DFT results

## the reaction NCCN* → 2 CN* on Ru(10-15)
harmonic transition-state theory on r²SCAN+rVV10//rev-vdW-DF2 results
remark: the same calculation in rev-vdW-DF2 missed its lab check on barriers
log10(kf/s⁻¹) at 200 °C: 11.1
log10(kf/s⁻¹) at 300 °C: 11.5
log10(kf/s⁻¹) at 400 °C: 11.8
lg(k_rev/s⁻¹) at 300 °C, site-normalised, unit coverages: -7.1

## cyclo[CCHCH(O)CHCH]* + O* → cyclo[CCCH(O)CHCH]* + OH* on Mo(321)
harmonic transition-state theory on rev-vdW-DF2 results
remark: this method missed its lab check on barriers
log10 of the forward reaction rate per site in s⁻¹ at unit coverages and 200 °C: -1.9
log10 of the forward reaction rate per site in s⁻¹ at unit coverages and 300 °C: 0.8
log10 of the forward reaction rate per site in s⁻¹ at unit coverages and 400 °C: 2.8
lg(k_rev/s⁻¹) at 300 °C, site-normalised, unit coverages: 0.1